DFT results

r²SCAN gives an O atom (bonded to 1 In and 3 Zn; 2.98 Å from the defect) at an O vacancy (charge +2; the missing O was bonded to 1 Ga and 2 Zn; nearest metals Zn at 2.0 Å, Zn at 2.0 Å, Ga at 2.6 Å, Ga at 2.9 Å and In at 3.7 Å) in amorphous InGaZnO4 (remark: not checked against measurements; a learned potential made the glass; includes a lasting rearrangement of the glass; without the cell's charged background, about 0.2 eV higher per unit of positive charge; with the core hole its sign may differ) an O 1s binding energy shift in the initial-state approximation, relative to the O mean in the pristine film of 0.34 eV and a ΔEB(O 1s, initial state) with respect to the same site in the defect-free cell of 0.24 eV. r²SCAN gives an O atom (bonded to 2 In, 1 Ga and 1 Zn; 3.11 Å from the defect) at an O vacancy (charge +2; the missing O was bonded to 2 In and 1 Zn; nearest metals In at 2.5 Å, In at 2.5 Å, Zn at 2.6 Å, Ga at 2.7 Å and Ga at 3.4 Å) in amorphous In-Ga-Zn oxide (In:Ga:Zn = 2:1:1) (remark: not checked against measurements; a learned potential made the glass; without the cell's charged background, about 0.2 eV higher per unit of positive charge; with the core hole its sign may differ) an O 1s binding energy shift in the initial-state approximation, relative to the O mean in the pristine film of 0.57 eV and a ΔEB(O 1s, initial state) with respect to the same site in the defect-free cell of 0.33 eV.